Calculations on RhO(EtCp) adsorbed on Rh(211) with rev-vdW-DF2 (remark: this method missed its lab check; a bond is so stretched that an adsorbate may be little more than its pieces) yield a formation energy referenced to solid Rh and gas-phase CH4, H2O and H2 of 4.80 eV.
With a collision-limit estimate on ωB97M(2)//PBE0-D3(BJ), we obtain for the gas-phase reaction Ir(dmap)3 → Ir(dmap)2 + dmap (dmap: 1-dimethylamino-2-propoxo) (remark: not checked against measurements; the functionals disagree widely) a log10 of an upper bound on the high-pressure rate constant in s⁻¹ at 200 °C of -4.3, a log10 of an upper bound on the high-pressure rate constant in s⁻¹ at 300 °C of 0.4 and a log10 of an upper bound on the high-pressure rate constant in s⁻¹ at 400 °C of 3.7.
Calculations on a free-standing 0.63 nm thick (110) film of RuAl (Pm-3m) (3 atomic layers, with 7.9 N atoms/nm² adsorbed in an ordered layer on the top face, 300 K, current along [1-10]) with RPBE on rescaled r²SCAN geometries (remark: not checked against measurements) yield a ballistic Landauer conductance per unit width at μ − EF = -0.2 eV of 4.24 G₀/nm, a ballistic Landauer conductance per unit width at μ − EF = -0.1 eV of 4.02 G₀/nm, a ballistic Landauer conductance per unit width at μ − EF = +0.1 eV of 3.09 G₀/nm and a ballistic Landauer conductance per unit width at μ − EF = +0.2 eV of 3.57 G₀/nm.
Calculations on initially unpassivated AlN(10-10) with hydrogen adsorbed to an areal density of 19.4 atoms/nm² (0.93 nm² cell) with r²SCAN+rVV10 (remark: a rebuilt layer, which a real surface needn't reach) yield a HOMO level of the slab's upper half relative to vacuum of -6.90 eV.
With r²SCAN+rVV10, we obtain for a shorted capacitor of wurtzite ZnO (0001) between Si-ended CoSi2(111) electrodes (8 cation planes thick, fluorite-type CoSi2 strained to fit the film, abrupt single-domain model, planes counted from the interface that the polarization points away from) (remark: not checked against measurements; an electrode reconstructed) a plane-resolved DOS at E = EF in cation plane no. 7 of 0.0033 per eV per cation and a plane-resolved DOS at E = EF in cation plane no. 8 of 0.027 per eV per cation.
Calculations on the monocation [Co(C2H3O2)(H2O)5]⁺ in water solution (octahedral, quartet, ligand bound by 1 carboxyl O; ligand, in any protonation state: acetate) with ωB97M-V/SMD//B3LYP-D4 with no outer waters yield a Co IAO atomic charge of 1.42 e, an intrinsic atomic orbital charge on the acetate ligand of -0.75 e, a mean q_IAO per H₂O ligand of 0.07 e, a most positive H atomic charge (IAO) of 0.433 e and a spin population at the Co center of 2.80.
With rev-vdW-DF2, we obtain for 1,3-dimethylimidazol-2-ylidene adsorbed on Co(0001), with a full layer of H in fcc hollows (coverage 1.19 per nm², reacted: C5H9N2 (with H from the surface, unbound)) (remark: not checked against measurements; other products may be lower) a reactive chemisorption energy, gas-phase reference (negative = exothermic) of -1.50 eV.
Calculations on a shorted capacitor of wurtzite AlN (0001) between Al(111) electrodes (8 cation planes thick, fcc Al strained to fit the film, abrupt single-domain model) with RPBE on r²SCAN+rVV10 geometries (remark: not checked against measurements; an electrode reconstructed) yield a normal component of the electric field within the film (negative if directed against the polarisation) of 0.4 MV/cm.